DFT results

Crystal  Symmetry  Case  Theory  Remark  Formation energy E_f [eV]
Ge3SiSn2  I-4m2  Ge(Sn)⁰, 30-atom cell, chemical potentials of the pure elements  rev-vdW-DF2  doubtful: it includes the strain energy of another functional's geometry  -0.19
Pb3CdSn3Te7 (lead cadmium tin telluride)  P1  Pb(Te)⁰ (site 4 of 7), 28-atom cell, chemical potentials of the pure elements  HSE06  doubtful: it includes the strain energy of another functional's geometry  2.12
Sr5Si2As  I4/mcm  neutral As interstitial, 32-atom cell, from the pure elements  HSE06  doubtful: it includes the strain energy of another functional's geometry  -0.98
La2NiIn10  I4/mmm  neutral La vacancy, 26-atom cell, from the pure elements  PBEsol  doubtful  2.08
MnV2ZrO6 (manganese vanadium zirconium oxide)  R3  H(i)⁰, 40-atom cell, chemical potentials of the pure elements  TM  doubtful: it includes the strain energy of another functional's geometry  1.29
InGa2N2As  P3m1  neutral As-on-In antisite (site 1 of 2), 48-atom cell, from the pure elements  r2SCAN  doubtful  2.95
Tl2PdBr4 (thallium palladium bromide)  P4/mmm  Br(Pd)⁰, 28-atom cell, chemical potentials of the pure elements  r2SCAN  -  1.89
Mg3La3AuIn2 intermetallic  P31m  Mg(In)⁰, 27-atom cell, chemical potentials of the pure elements  optB86b-vdW  doubtful: it includes the strain energy of another functional's geometry  1.33
In3Al4As5Sb2  Cm  neutral Al-on-Sb antisite (next to 3 Al and 1 In), 42-atom cell, from the pure elements  PBEsol  doubtful  2.20
AsGa6N3P2  Pm  V(P)⁰ (site 1 of 2), 24-atom cell, chemical potentials of the pure elements  r2SCAN  -  2.69
YGaGe  P3m1  neutral Y vacancy, 24-atom cell, from the pure elements  HSE06  doubtful: it includes the strain energy of another functional's geometry  3.15
Y6TaNbO14 (yttrium tantalum niobium oxide)  C2/m  Nb(i)⁰, 44-atom cell, chemical potentials of the pure elements  r2SCAN  -  3.28
AlGeLaO5  C2/c  V(La)⁰, 32-atom cell, chemical potentials of the pure elements  r2SCAN  -  13.40
Ag2BiK4Sb  Amm2  Bi(Sb)⁰, 32-atom cell, chemical potentials of the pure elements  MS1  doubtful: it includes the strain energy of another functional's geometry  0.36
B2CaLaNi6Pt2  P6/mmm  La(Pt)⁰, 36-atom cell, chemical potentials of the pure elements  BLYP  doubtful: it includes the strain energy of another functional's geometry  2.34
GeHf2O8Sn  C2/m  V(O)⁰ (next to 1 Ge and 2 Hf), 36-atom cell, chemical potentials of the pure elements  BLYP  doubtful: it includes the strain energy of another functional's geometry  4.37